{"compound": "tetragonal titanium trialuminide", "space_group": "No. 139", "system": "Cl on Al's site near Al on Ti's site, Strukturbericht D0_22", "method": "r2SCAN", "remark": "not checked against measurements", "formation energy relative to that of off-center Cl on Ti's site [eV]": -0.16}